Calculated properties

Calculations on the gas-phase dissociation BH3(NHMe2) → BH3 + HNMe2 with r2SCAN-D4//ωB97X-D3(BJ) (remark: not checked against measurements) yield a bond dissociation energy at 0 K of 1.57 eV. With B2GP-PLYP-D3(BJ)//ωB97X-D3(BJ), we obtain for the dissociation of Mg(CF3)Cl into Mg(CF3) and Cl in the gas phase (remark: not checked against measurements) a bond dissociation energy at 0 K of 4.66 eV. Calculations on the gas-phase dissociation RhCp(CO)(NCMe) → RhCp(NCMe) + CO (NCMe: acetonitrile) with B2GP-PLYP-D3(BJ)//ωB97X-D3(BJ) (remark: not checked against measurements) yield a bond dissociation energy at 0 K of 2.57 eV. Calculations on the gas-phase dissociation ZrCpH3 → ZrCpH2 + H with PBE0-D3(BJ)//ωB97X-D3(BJ) (remark: not checked against measurements) yield a bond dissociation energy at 0 K of 2.97 eV.